{"formula": "Cr2GeN", "sg": "Cmcm", "case": "(011) surface", "xc": "DFT-r2SCAN", "surface energy per unit area [J/m^2]": 1.16}
{"formula": "monoclinic CrVGe2", "sg": "#11", "xc": "DFT-r2SCAN", "magnetization M [μB/atom]": 0.00}